Calculated properties

1. α-Al2O3, C_i defect, charge +3, spin 1/2, about C1 symmetry, nucleus: O with 4 Al at 1.86 to 1.98 Å, 2.44 Å from the atom with the most spin: PBEsol on HSE06 geometries (remark: a lower, rearranged state exists) isotropic ¹⁷O hyperfine coupling a -13.4 MHz, axial ¹⁷O hyperfine coupling b (A∥ = a + 2b) -7.28 MHz, quadrupole coupling eQVzz/h of ¹⁷O 2.40 MHz, net spin on the atom (in its Voronoi cell) 0.044 electrons
2. α-quartz O2Si (P3221), C_O–Mg_Si complex, charge 0, spin 1, about C1 symmetry, nucleus: O with 2 Si at 1.62 Å, 2.97 Å from the atom with the most spin: DD-PBE0 on HSE06 geometries (remark: the ground state is unsure) isotropic ¹⁷O hyperfine coupling a -7.90 MHz, axial ¹⁷O hyperfine coupling b (A∥ = a + 2b) -0.97 MHz, quadrupole coupling eQVzz/h of ¹⁷O -6.08 MHz, net spin on the atom (in its Voronoi cell) 0.014 electrons
3. baddeleyite-type HfO2, Co_Hf defect, charge -1, spin 2, about C1 symmetry, nucleus: O with 3 Hf at 2.12 to 2.21 Å and 1 Co at 2.26 Å, 2.26 Å from the atom with the most spin: r2SCAN on HSE06 geometries (remark: in a test radical the isotropic part was over 25% off the all-electron value) isotropic ¹⁷O hyperfine coupling a -9.85 MHz, axial ¹⁷O hyperfine coupling b (A∥ = a + 2b) -3.08 MHz
4. monoclinic Ga2O3, N_i defect, charge +2, spin 1/2, about C1 symmetry, nucleus: O with 1 N at 1.30 Å and 2 Ga at 1.99 to 2.17 Å, 1.3 Å from the atom with the most spin: r2SCAN on HSE06 geometries (remark: in a test radical the isotropic part was over 25% off the all-electron value) isotropic ¹⁷O hyperfine coupling a -24.0 MHz, axial ¹⁷O hyperfine coupling b (A∥ = a + 2b) -27.2 MHz
5. GaInO4Zn (P2/m), Ga_Zn–Zn_Ga complex, Ga and Zn ordered in rows, charge +1, spin 1/2, about C1 symmetry, nucleus: O with 1 Ga at 1.95 Å and 2 Zn at 2.04 to 2.07 Å, with the most spin: r2SCAN on HSE06 geometries (remark: in a test radical the isotropic part was over 25% off the all-electron value) isotropic ¹⁷O hyperfine coupling a -70.8 MHz, axial ¹⁷O hyperfine coupling b (A∥ = a + 2b) -77.4 MHz
6. tetragonal O3SrTi, Al_Ti defect, charge 0, spin 1/2, about C1 symmetry, nucleus: O with 1 Al at 1.90 Å, 1 Ti at 1.96 Å and 4 Sr at 2.75 to 2.78 Å, 2.61 Å from the atom with the most spin: r2SCAN on HSE06 geometries (remark: this charge is never the stable one; some of the distortion may be the host's own; in a test radical the isotropic part was over 25% off the all-electron value) isotropic ¹⁷O hyperfine coupling a -18.2 MHz, axial ¹⁷O hyperfine coupling b (A∥ = a + 2b) -18.9 MHz
7. wurtzite OZn (P63mc), V_O–V_Zn complex, charge +2, spin 1, about Cs symmetry, nucleus: O with 3 Zn at 1.90 to 1.91 Å, 3.38 Å from the atom with the most spin: DD-PBE0 on HSE06 geometries isotropic ¹⁷O hyperfine coupling a -7.06 MHz, axial ¹⁷O hyperfine coupling b (A∥ = a + 2b) -5.60 MHz, quadrupole coupling eQVzz/h of ¹⁷O 1.81 MHz, net spin on the atom (in its Voronoi cell) 0.076 electrons
8. HfO4Zr (Pc), Ge_Hf defect, polar orthorhombic phase, Hf and Zr in alternate (001) planes, charge -1, spin 1/2, about C1 symmetry, nucleus: O with 1 Ge at 1.86 Å, 1 Hf at 2.14 Å and 1 Zr at 2.20 Å, 1.86 Å from the atom with the most spin: r2SCAN on HSE06 geometries (remark: this charge is never the stable one; in a test radical the isotropic part was over 25% off the all-electron value) isotropic ¹⁷O hyperfine coupling a -73.4 MHz, axial ¹⁷O hyperfine coupling b (A∥ = a + 2b) -16.8 MHz